We ran r2SCAN meta-GGA on S diffusion along the Σ11 (113)[1-10] symmetric tilt grain boundary in fcc Ag (remark: this method missed its lab check) and found that its migration barrier of the pair of substitutional S and a vacancy on Ag sites (along [1-10]) is 0.52 eV, its migration barrier of the pair of substitutional S and a vacancy on Ag sites (along [33-2]) is 0.72 eV, its migration barrier of the S interstitial or interstitialcy (along [1-10]) is 0.73 eV and its migration barrier of the S interstitial or interstitialcy (along [33-2]) is 0.90 eV.